Simulation summary

crystal, space group, theory, remark, magnetic moment [μB/atom]
ordered Cs0.5Li0.5F, #129, r2SCAN+rVV10, -, 0.00
beta-barium fluorozirconate, -, r2SCAN, -, 0.00
tetragonal caesium azide, -, HSE06, -, 0.00
Ba2YCuO5, #63, r2SCAN, -, 0.00
Zn3BeS4, #121, r2SCAN+rVV10, -, 0.00
Rb2K2BeAs2, #166, r2SCAN+rVV10, -, 0.00
TiCo, #221, PBEsol, the magnetic order is undecided, 0.36
RhTeBr, #12, r2SCAN+rVV10, -, 0.00
CsCu3Se2, #164, r2SCAN, -, 0.00
PuPtAu, #74, PBE, -, 1.94
AlHTe, #98, r2SCAN, -, 0.00
Y2Cr2O7, I41/a, r2SCAN+U, -, 0.36